Computed values

We ran r²SCAN on r²SCAN+rVV10 geometries on an unsupported 6-cation-layer (001) slab cleaved from ferroelectric o-Hf0.5Zr0.5O2 (Pca21) (polar axis c, Hf and Zr in alternate planes, 1×2 cell, with 2 × (OH⁻ added on the positive face and H⁺ added on the negative face), doped with 2 Gd for Hf and 1 O vacancy per 53 Å² cell, dopants in the outermost cation layer at the polarization's negative face) (remark: not checked against measurements) and found that its dissolution energy of bixbyite Gd2O3 with displaced host cations forming monoclinic HfO2 is -0.417 eV per Gd.